Computed values

Formula & Symmetry & Method & Result \\
\hline
tetragonal BaZnI4 & No. 88 & r2SCAN+rVV10 & atomic volume 40.1 Å3/atom \\
LiAlF4 & F-43m & PBE0 & theoretical bandgap 10.03 eV \\